First-principles data

[r²SCAN+SOC] Ag2Zn3Tl3 intermetallic in R32, no. 155: V/N = 20.6 Å^3/atom
[EV93] Mn6ZnSn intermetallic in Pm, no. 6, at 8 GPa: density of states N(E) averaged over approximately E_F ± 0.2 eV = 0.873 states/eV per atom, near-E_F spin polarization = -15.22 %, maximum local spin moment = 2.502 Bohr magnetons
[rev-vdW-DF2] Hf2Zr2S7Se in P3m1: electron effective mass m* = 0.61 m₀
[hybrid DFT (HSE06)] Pd6CuAl2 intermetallic in Fmmm, no. 69: theoretical band gap = 0.00 eV